Task: estimate the HSE12s result for HfRh2Cu [P4/mmm].
Answer: calculated VBM–CBM gap 0.00 eV

Task: estimate the DD-RSH-CAM result for Al₂SSe₂ [No. 9].
Answer: calculated VBM–CBM gap 4.18 eV